Calculated properties

ωB97M-V//r²SCAN+rVV10 gives the etch step (*Ge)(*Si)(*SiH)SiH + HCl(g) → (*Si)(*SiH)SiHCl + *GeH (HCl breaking the Si-Ge back bond; Ge in place of one of the site's Si neighbours) on Si(100)-(2×1), with one H on each dimer atom (1.18 nm² cell) (remark: r2SCAN+rVV10 missed its lab check on barriers; a lower path may exist) an activation energy E_a, referenced to the adsorbed state of 1.52 eV, an energy of the transition state relative to the isolated reactants of 1.33 eV, an energy barrier for the back reaction of 1.43 eV and a maximum energy climb along the reaction path, from any state to a later one of 1.52 eV.

optB88-vdW//r²SCAN+rVV10 predicts that tricarbonyl(trimethylenemethane)ruthenium adsorbed on amorphous SiO₂ surface with 4.1 F atoms per nm² (1.45 nm² of surface per supercell) (remark: not checked against measurements; one patch of a glass that a learned potential made; the slab has a lower form) has an energy of molecular adsorption, with negative values meaning bound of -0.91 eV.

HSE06 gives interstitial C (Cᵢ) diffusion in diamond-cubic Ge (path: the lowest for long-range travel, charge 0) (remark: the same calculation in r2SCAN missed its lab check) a minimum eigenvalue of ΔP_ij = P_ij(saddle) − ⟨P_ij(ground state)⟩, averaged over orientations, P being the elastic dipole tensor (positive for expansion) of -3.5 eV, an intermediate principal value of the saddle-point elastic dipole tensor relative to the orientation-averaged ground state (positive = expansive) of -1.1 eV and a max. principal value of the migration dipole tensor, transition state minus orientational average of the ground state (> 0 for expansion) of 9.3 eV.

RPBE on rescaled rev-vdW-DF2 geometries predicts that As substituting for one Si atom at a depth of 4.4 Å in Si-terminated tetragonal MoSi₂(112) (remark: the same calculation in rev-vdW-DF2 missed its lab check on pure metals) has a substitution energy E_sub with AsH₃ gas minus 3/2 H₂ as the As reservoir and solid Si as the Si reservoir of 0.33 eV.